Computed values

B1WC gives Ag4Hg2Sn2Se3S5 (space group P1) (remark: doubtful: it includes the strain energy of another functional's geometry) an energy of mixing from Ag2HgSnSe4 and Ag2HgSnS4 in the Pmn21 structure of 0.171 meV/atom.